First-principles data

compound	symmetry	system	theory	result
SnGeSi10	Pmm2	-	DFT-r2SCAN	lattice parameter a 3.921 Å; unit-cell parameter b 3.921 Å; unit-cell parameter c 16.71 Å
GdCuGe	P63/mmc	Ge-site Sn (SnGe), 1 in 8	DFT-PBEsol	lattice parameter a 4.225 Å; unit-cell parameter c 7.477 Å; average nearest-neighbor distance at the 3-coordinate dopant site 2.529 Å; per-atom volume change ΔV/V0 1.821 %